Simulation summary

r2SCAN run on cubic MoSc [#227], (110) face finished: E_surf = 1.42 J/m^2
HSE06 with spin-orbit coupling where it matters, at 300 K run on chalcopyrite CuBSe2 [I-42d] finished: density of states effective mass of holes calculated with the HSE06 hybrid functional = 0.52 m_e
HSE06 run on monoclinic Rb2TeSe4 [#12] finished: calculated band gap = 1.71 eV
r2SCAN run on α-cobalt [#194], (10-10) face finished: E_surf = 2.37 J/m^2; vs experiment: Co (β (HCP), P63/mmc): mean surface energy 2.1 J/m²